compound & case & functional & remark & result \\
\hline
*CH2CHCHCO + *O → *CHCHCHCO + *OH on Rh(111) & - & harmonic transition-state theory on r2SCAN+rVV10//rev-vdW-DF2 & the same calculation in rev-vdW-DF2 missed its lab check on barriers; the slab's lower magnetic state isn't used & 200 °C forward rate constant per site at unit coverages, log10(k/s⁻¹) -2.8; 300 °C forward rate constant per site at unit coverages, log10(k/s⁻¹) 0.0; 400 °C forward rate constant per site at unit coverages, log10(k/s⁻¹) 2.0; log10 of the site-normalized backward rate constant in s⁻¹ at unit coverages, 300 °C 1.2 \\
amorphous form of InGaZnO4 & Zn atom (bonded to 4 O; 3.96 Å from the defect) at an O vacancy holding one H (charge +1; as H on metal; the missing O was bonded to 1 In, 1 Ga and 1 Zn; nearest metals Ga at 2.0 Å, Zn at 2.0 Å, In at 2.5 Å, Zn at 3.2 Å and In at 3.4 Å) & r²SCAN & such values missed their lab check; a learned potential made the glass; the sign means little, as η is near 1 & C_Q(⁶⁷Zn) -20.5 MHz; electric field gradient asymmetry parameter 0.90 \\
the gas-phase reaction Mo(CH2CHCH2)Cp(CO)2 → Mo(CH2CHCH2)(CO)2 + Cp & - & ωB97M(2)//PBE0-D3(BJ) & not checked against measurements; far from the other functionals; a ground state's spin is unsure & reaction enthalpy ΔrH at T = 298 K 517.2 kJ/mol \\
NiSi2 & (021) slab, fluorite structure, unreconstructed, terrace ending in a whole Si-Ni-Si layer, vicinal to (111), second lowest-energy edge termination in PBEsol at midway chemical potentials, whose least coordinated atom is Ni with 4 neighbours, with 1 fewer Si atom per period than the crystal and its terraces would have & LDA on rescaled PBEsol geometries & not checked against measurements & work function Φ 4.7 eV \\